DFT results

Q: What does DFT-r2SCAN give for a (131)-oriented surface of MgHf<sub>5</sub>N<sub>6</sub> in C2/m?
A: The surface energy σ is 1.6 J/m^2.

Task: estimate the r²SCAN+rVV10 result for the (21-30) surface of wurtzite ZnS in P63mc.
Answer: surface energy σ 0.7 J/m^2

Q: What does DFT-r2SCAN give for the (21-30) surface of LiAg3Au3 in P63/m?
A: The surface energy σ is 0.9 J/m^2.

Task: estimate the DFT-r2SCAN result for a (100)-oriented surface of In<sub>2</sub>AlSb<sub>3</sub> in I-4m2.
Answer: surface energy σ 0.5 J/m^2

Task: estimate the r²SCAN+rVV10 result for a (001)-oriented surface of Ag<sub>4</sub>TeSe<sub>2</sub> in P1 (remark: perhaps lowered by a distortion).
Answer: surface energy σ 0.5 J/m^2

Task: estimate the r²SCAN+rVV10 result for a (113)-oriented surface of ordered AlSb<sub>0.5</sub>As<sub>0.5</sub> in P-4m2.
Answer: surface energy σ 0.9 J/m^2

Task: estimate the DFT-r2SCAN result for a (131)-oriented surface of orthorhombic Cr<sub>2</sub>B.
Answer: surface energy σ 3.2 J/m^2

Task: estimate the r²SCAN+rVV10 result for the (21-30) surface of MgCoOS in P63mc.
Answer: surface energy σ 0.9 J/m^2

Task: estimate the DFT-r2SCAN result for a (101)-oriented surface of CuSbS<sub>2</sub> in Pnma.
Answer: surface energy σ 0.3 J/m^2

Task: estimate the r²SCAN+rVV10 result for the (211) surface of Ga4GeSb2Te in I-4.
Answer: surface energy σ 0.8 J/m^2

Q: What does DFT-PBEsol give for the (0001) surface of La2C in R-3m?
A: The surface energy σ is 0.4 J/m^2.

Q: What does DFT-r2SCAN give for a (100)-oriented surface of LiSr<sub>4</sub>B<sub>3</sub>N<sub>6</sub> in Im-3m?
A: The surface energy σ is 1.2 J/m^2.

Task: estimate the DFT-r2SCAN result for a (010)-oriented surface of Ru<sub>3</sub>AuAl<sub>4</sub> in Pmmm.
Answer: surface energy σ 2.2 J/m^2

Q: What does r²SCAN+U give for a (010)-oriented surface of CuCrTeO<sub>6</sub> in Pnn2?
A: The surface energy σ is 0.8 J/m^2.

Q: What does DFT-r2SCAN give for a (10-10)-oriented surface of Ba<sub>3</sub>MgRu<sub>2</sub>O<sub>9</sub> in P6<sub>3</sub>/mmc?
A: The surface energy σ is 1.1 J/m^2.

Task: estimate the DFT-r2SCAN result for a (11-23)-oriented surface of Na<sub>2</sub>CuIn<sub>2</sub> in R-3m (remark: perhaps lowered by a distortion).
Answer: surface energy σ 0.3 J/m^2

Task: estimate the DFT-r2SCAN result for a (011) slab of AlCl3 in C2/m.
Answer: surface energy σ 0.1 J/m^2

Task: estimate the r²SCAN+rVV10 result for a (331)-oriented surface of In<sub>2</sub>Ir<sub>2</sub>O<sub>7</sub> in Fd-3m.
Answer: surface energy σ 1.9 J/m^2

Task: estimate the DFT-r2SCAN result for the (101) surface of FeAl6 in Cmcm (no spin).
Answer: surface energy σ 1.3 J/m^2

Q: What does r²SCAN+rVV10 give for a (11-1)-oriented surface of Ag<sub>8</sub>In<sub>7</sub>IrTe<sub>8</sub>Se<sub>8</sub> in C2 (remark: perhaps lowered by a distortion)?
A: The surface energy σ is 0.5 J/m^2.

Task: estimate the r²SCAN+rVV10 result for a (11-2)-oriented surface of C<sub>6</sub>O<sub>2</sub>F<sub>4</sub> in P2<sub>1</sub>/c.
Answer: surface energy σ 0.2 J/m^2

Q: What does DFT-r2SCAN give for a (20-21)-oriented surface of SrZn<sub>2</sub>N<sub>2</sub> in P-3m1?
A: The surface energy σ is 0.8 J/m^2.

Task: estimate the DFT-r2SCAN result for the (100) surface of CrTe5 in P2/m.
Answer: surface energy σ 0.1 J/m^2

Task: estimate the DFT-r2SCAN result for the (-111) surface of La27MnIr17 in P1.
Answer: surface energy σ 0.8 J/m^2

Task: estimate the r²SCAN+rVV10 result for the (120) surface of Zr3As in P42/n.
Answer: surface energy σ 2.0 J/m^2

Q: What does DFT-r2SCAN give for the (010) surface of Cu2GeTe3 in Imm2?
A: The surface energy σ is 0.3 J/m^2.

Task: estimate the r²SCAN+rVV10 result for a (10-14)-oriented surface of Sc<sub>2</sub>ON in R-3m.
Answer: surface energy σ 1.6 J/m^2

Task: estimate the r²SCAN+rVV10 result for a (01-12)-oriented surface of B<sub>6</sub>P in R-3m.
Answer: surface energy σ 2.9 J/m^2

Task: estimate the DFT-r2SCAN result for a (210)-oriented surface of Ti<sub>5</sub>Se<sub>4</sub> in I4/m.
Answer: surface energy σ 0.6 J/m^2

Q: What does r²SCAN+rVV10 give for the (110) surface of ThReB4 in Cmmm?
A: The surface energy σ is 2.7 J/m^2.

Task: estimate the DFT-r2SCAN result for the (001) surface of Sr4As2S in I-42d (remark: may be polar).
Answer: surface energy σ 0.7 J/m^2

Task: estimate the DFT-r2SCAN result for the (110) surface of Ag2HgGeTe4 in I-4.
Answer: surface energy σ 0.3 J/m^2